Formula  Space group  Functional  Electric field gradient V$_{zz}$ at O [×10²¹ V/m²]  η$_{Q}$(O)  O NQCC (absolute value) [MHz]  Frequency of the uppermost O NQR line [MHz]
KPtTeO6  P312  DFT (r2SCAN)  -13.5  0.70  8.33  2.32